First-principles data

the reaction W((CH3)3CN)2(N(CH3)2)2(g) + 2 AlH3(N(CH3)3)(g) → W(s) + 2 AlH3(g) + 6 CH3NCH2(g) + 3 C2H6(g) / RPBE//rev-vdW-DF2 (remark: this method missed its lab check, putting depositions too far uphill) / electronic reaction energy ΔE$_r$: 5.63 eV / free energy change of the reaction at 200 °C, 1 bar of each gas: -1.33 eV / free energy change of the reaction at 300 °C, 1 bar of each gas: -2.61 eV / free energy change of the reaction at 400 °C, 1 bar of each gas: -3.88 eV
the reaction Ru(Me-amd)2(CO)2(g) → Ru(s) + 2 CH3CHNCH3(g) + CH2NH(g) + HCN(g) + 2 CO(g), Me-amd: N,N'-dimethylacetamidinate / RPBE//rev-vdW-DF2 (remark: this method missed its lab check, putting depositions too far uphill) / electronic reaction energy ΔE$_r$: 3.46 eV / free energy change of the reaction at 200 °C, 1 bar of each gas: -0.62 eV / free energy change of the reaction at 300 °C, 1 bar of each gas: -1.37 eV / free energy change of the reaction at 400 °C, 1 bar of each gas: -2.12 eV